First-principles data

NaHgSb (P63/mmc) by DFT-PBE (remark: doubtful) -> elastic stiffness coefficient c13 6.31 GPa, elastic stiffness coefficient c33 17.94 GPa, elastic stiffness coefficient c44 3.82 GPa
Cu2AsBr (#160) by PBE+D3 -> elastic stiffness coefficient c13 52.86 GPa, elastic stiffness coefficient c33 135.7 GPa, elastic stiffness coefficient c44 12.22 GPa, VRH Poisson's ratio 0.421, speed of sound (longitudinal, polycrystalline) 3.406 km s⁻¹, polycrystalline shear wave velocity 1.259 km s⁻¹
ordered In0.5Sc0.5N (#160) by DFT-PBEsol -> elastic stiffness coefficient c13 90.25 GPa, elastic stiffness coefficient c33 228.1 GPa, elastic stiffness coefficient c44 35.13 GPa, VRH Poisson's ratio 0.354, speed of sound (longitudinal, polycrystalline) 6.209 km s⁻¹, polycrystalline shear wave velocity 2.953 km s⁻¹
ordered AlTe0.25Se0.25S0.5 (#156) by r2SCAN+D3(BJ) -> elastic stiffness coefficient c13 9.08 GPa, elastic stiffness coefficient c33 31.92 GPa, elastic stiffness coefficient c44 8.51 GPa, VRH Poisson's ratio 0.243
Sc2O2Se (#139) by AM05 -> elastic stiffness coefficient c13 37.04 GPa, elastic stiffness coefficient c33 179.2 GPa, elastic stiffness coefficient c44 5.67 GPa
ordered Sn0.5Ge0.5S (#160) by rev-vdW-DF2 -> elastic stiffness coefficient c13 29.42 GPa, elastic stiffness coefficient c33 43.02 GPa, elastic stiffness coefficient c44 28.46 GPa, VRH Poisson's ratio 0.281, speed of sound (longitudinal, polycrystalline) 3.914 km s⁻¹, polycrystalline shear wave velocity 2.161 km s⁻¹
ordered Zr0.5Ti0.5CoBi (#115) by DFT (LDA) -> elastic stiffness coefficient c13 81.55 GPa, elastic stiffness coefficient c33 269.7 GPa, elastic stiffness coefficient c44 43.42 GPa, VRH Poisson's ratio 0.313, speed of sound (longitudinal, polycrystalline) 4.681 km s⁻¹, polycrystalline shear wave velocity 2.443 km s⁻¹
MoSeTe (#186) by PBE+D3(BJ) -> elastic stiffness coefficient c13 15.63 GPa, elastic stiffness coefficient c33 72.06 GPa, elastic stiffness coefficient c44 26.98 GPa, VRH Poisson's ratio 0.192
AlB2-type VB2 (P6/mmm) by DFT-PBEsol -> elastic stiffness coefficient c13 134.0 GPa, elastic stiffness coefficient c33 515.3 GPa, elastic stiffness coefficient c44 238.8 GPa, VRH Poisson's ratio 0.170, speed of sound (longitudinal, polycrystalline) 11.04 km s⁻¹, polycrystalline shear wave velocity 6.966 km s⁻¹
ordered Ge0.2Si0.8C (#156) by GFN1-xTB (tight binding) -> elastic stiffness coefficient c13 82.22 GPa, elastic stiffness coefficient c33 431.6 GPa, elastic stiffness coefficient c44 110.2 GPa
ordered Ge0.5Sn0.5TiO3 (#123) by DFT-PBEsol -> elastic stiffness coefficient c13 125.2 GPa, elastic stiffness coefficient c33 329.9 GPa, elastic stiffness coefficient c44 76.56 GPa
LuYO3 (#156) by DFT-PBE -> elastic stiffness coefficient c13 99.20 GPa, elastic stiffness coefficient c33 182.8 GPa, elastic stiffness coefficient c44 78.69 GPa, VRH Poisson's ratio 0.374, speed of sound (longitudinal, polycrystalline) 5.120 km s⁻¹, polycrystalline shear wave velocity 2.293 km s⁻¹